Computed values

At the ωB97M-V//r2SCAN+rVV10 level, H2S adsorbed on bare amorphous InGaZnO4 (coverage 0.86 per nm², intact) (remark: not checked against measurements; one small patch, and a learned potential made the glass; at best metastable, as a reacted form is lower in r2SCAN+rVV10) shows a binding energy to the surface (negative if bound) of -0.79 eV.
At the r2SCAN+rVV10 level, atomic F adsorbed on a free monolayer of h-BN (coverage 0.74 per nm²) (remark: not checked against measurements; the gap nearly closes, so it's sensitive to the cell and method) shows a binding energy to the surface (negative if bound) of -1.61 eV and an adsorption energy referenced to half a gas-phase F₂ molecule of -0.75 eV.
According to RPBE-D3//r2SCAN+rVV10, HfCp(NMe2)3 adsorbed on amorphous SiO2 with 4.1 OH per nm² (coverage 0.69 per nm², intact) (remark: the same calculation in r2SCAN+rVV10 missed its lab check; one small patch, and a learned potential made the glass; the surface is metastable, as it has a lower form; at best metastable, as a reacted form is lower in r2SCAN+rVV10) has a binding energy to the surface (negative if bound) of -1.27 eV.
At the ωB97M-V//r2SCAN+rVV10 level, CH₄ adsorbate on the clean (110) face of rutile-structured SnO₂ (coverage 0.78 per nm², intact) (remark: depends on the slab's thickness) shows a binding energy to the surface (negative if bound) of -0.44 eV.
At the RPBE//rev-vdW-DF2 level, CH3C(CH2)OH adsorbed on Rh(111) (remark: the same calculation in rev-vdW-DF2 missed its lab check) shows a ΔE_ads (negative for stable adsorption) of -0.10 eV and a ΔE_form with CH₄, H₂O and H₂ gases as the energy reference of 3.62 eV.
At the RPBE//rev-vdW-DF2 level, ScBr₃(ads) on Al₃Sc(111) with Al/Sc termination (remark: the same calculation in rev-vdW-DF2 missed its lab check) shows a ΔE_ads (negative for stable adsorption) of -1.97 eV and a formation energy referenced to solid Sc and gas-phase HBr and H₂ of -6.43 eV.
At the vdW-DF2 level, the ethanol/Pt(111) adsorption system with a clean substrate surface (coverage 0.94 per nm², intact) (remark: the same calculation in r2SCAN+rVV10 missed its lab check) shows a binding energy to the surface (negative if bound) of -0.52 eV.
According to ωB97M-V//r2SCAN+rVV10, Ta(NtBu)(NEt2)3 adsorbed on bare α-Al2O3(0001) (coverage 0.73 per nm², intact) (remark: not checked against measurements; partly dissociated, with a bond stretched by over 18%) has a binding energy to the surface (negative if bound) of -4.26 eV.
According to optB88-vdW//rev-vdW-DF2, SiH₂F₂ on the Si/Ti-terminated C54 TiSi₂(131) surface (a < b < c setting) (remark: the same calculation in rev-vdW-DF2 missed its lab check; some starts fell apart, so it may be short-lived) has a ΔE_ads (negative for stable adsorption) of -1.19 eV and a ΔE_form with HF, SiH₄ and H₂ gases as the energy reference of -3.77 eV.
According to rev-vdW-DF2, imidazole adsorbed on W(110), with half a layer of O in threefold hollows (2×1) (coverage 0.88 per nm², intact) (remark: not checked against measurements; at best metastable, as a reacted form is lower in r2SCAN+rVV10) has a binding energy to the surface (negative if bound) of -1.30 eV.
According to r2SCAN+rVV10//rev-vdW-DF2, C₂H₂ adsorbed on the (110) facet of Mo₃Si with Si as the terminating layer (remark: the same calculation in rev-vdW-DF2 missed its lab check) has a ΔE_ads (negative for stable adsorption) of -2.41 eV and a formation energy with CH₄(g) and H₂(g) as reference states of 2.50 eV.
At the RPBE level, hydrogen adatom on the clean RuAl (110) surface (coverage 1.00 per nm²) (remark: the same calculation in r2SCAN+rVV10 missed its lab check) shows a binding energy to the surface (negative if bound) of -2.83 eV and an adsorption energy referenced to half a gas-phase H₂ molecule of -0.54 eV.
According to optB88-vdW//rev-vdW-DF2, adsorbed CH₂CHCCH on Mo(321) (remark: the same calculation in rev-vdW-DF2 missed its lab check) has a ΔE_ads (negative for stable adsorption) of -4.76 eV and a formation energy with CH₄(g) and H₂(g) as reference states of 2.04 eV.
At the r2SCAN+rVV10//rev-vdW-DF2 level, H₂ adsorbed on Ir(111) with an C precoverage of 3.9 nm⁻² (1.03 nm² cell) (remark: the same calculation in rev-vdW-DF2 missed its lab check on clean surfaces; an adsorbed state may be short-lived; only a state on top of the layer, and a chemisorbed one may have been missed) shows a ΔE_ads (negative for stable adsorption) of -0.04 eV.
At the RPBE//rev-vdW-DF2 level, adsorbed CH₃CH(CH₃)CH(CH₃)CH₃ on Ru(101̄5) (remark: the same calculation in rev-vdW-DF2 missed its lab check) shows a ΔE_ads (negative for stable adsorption) of 0.34 eV and a formation energy with CH₄(g) and H₂(g) as reference states of 4.41 eV.
At the ωB97M-V//r2SCAN+rVV10 level, HF on NH₂/OH/NH-terminated amorphous Si₂N₂O (1.7/3.4/3.4 groups per nm²) (coverage 0.85 per nm², intact) (remark: not checked against measurements; one small patch, and a learned potential made the glass; the surface is metastable, as it has a lower form) shows a binding energy to the surface (negative if bound) of -0.75 eV.
At the ωB97M-V//r2SCAN+rVV10 level, ZnCl2 adsorbed on hydroxylated wurtzite ZnO(10-10), with 3.0 terminal OH, 3.0 bridging OH and 3.0 H2O per nm² (coverage 0.75 per nm², intact) (remark: not checked against measurements; a bond of the surface opens) shows a binding energy to the surface (negative if bound) of -2.15 eV.
According to r2SCAN+rVV10, PH₃ on clean Ta-terminated θ-TaN(0001) (coverage 1.12 per nm², intact) (remark: this method missed its lab check; partly dissociated, with a bond stretched by over 18%; the surface is metastable, as it has a lower form; at best metastable, as a reacted form is lower in r2SCAN+rVV10) has a binding energy to the surface (negative if bound) of -2.85 eV.
At the RPBE-D3//r2SCAN+rVV10 level, the NH/anatase TiO₂(101) adsorption system with a bare substrate (coverage 0.86 per nm², intact) (remark: not checked against measurements; a bond of the surface opens) shows a binding energy to the surface (negative if bound) of -1.85 eV.
According to HSE06-D3//r2SCAN+rVV10, InCl₃ on bare beta-Ga₂O₃(010) (coverage 0.73 per nm², intact) (remark: not checked against measurements; partly dissociated, with a bond stretched by over 18%; counts from the monomer, though the vapour can be largely dimers; the surface is metastable, as it has a lower form; a bond of the surface opens) has a binding energy to the surface (negative if bound) of -3.88 eV.
At the rev-vdW-DF2//r2SCAN+rVV10 level, Mo(CO)₆ on AlN(0001) with 75% of top Al sites capped by NH₂ and 25% by NH₃ (coverage 1.00 per nm², intact) (remark: not checked against measurements; the slab has an unscreened polarization field) shows a binding energy to the surface (negative if bound) of -0.35 eV.
According to r2SCAN+rVV10, hexafluorobutadiene adsorbed on fluorinated monoclinic HfO2(001), with 7.6 bridging F per nm² (coverage 0.95 per nm², intact) (remark: not checked against measurements; one of several forms of this termination; the surface is metastable, as it has a lower form; at best metastable, as a reacted form is lower in r2SCAN+rVV10) has a binding energy to the surface (negative if bound) of -0.89 eV.
According to r2SCAN+rVV10//rev-vdW-DF2, SiH2Cl2 adsorbed on Si-terminated ZrSi2(021) (axes c < a < b) (remark: the same calculation in rev-vdW-DF2 missed its lab check) has a ΔE_ads (negative for stable adsorption) of -0.46 eV and a ΔE_form with HCl, SiH₄ and H₂ gases as the energy reference of -2.13 eV.
According to RPBE-D3//r2SCAN+rVV10, ZnEt2 adsorbed on bare MgO(100) (coverage 0.71 per nm², intact) (remark: not checked against measurements) has a binding energy to the surface (negative if bound) of -0.85 eV.